Calculated properties

3C-silicon carbide, N substituting for C (NC), charge state +1, free-carrier scattering neglected, defect concentration 1 × 10²⁰ cm⁻³
functional: r2SCAN + T-matrix and Boltzmann transport
remark: this method missed its lab check on dopants that give free carriers; the defect's scattering is probably a little low; the change in the bonds probably reaches beyond the atoms calculated
lattice thermal conductivity at 300 K (with only the defect's force-constant change): 484 W/(m K)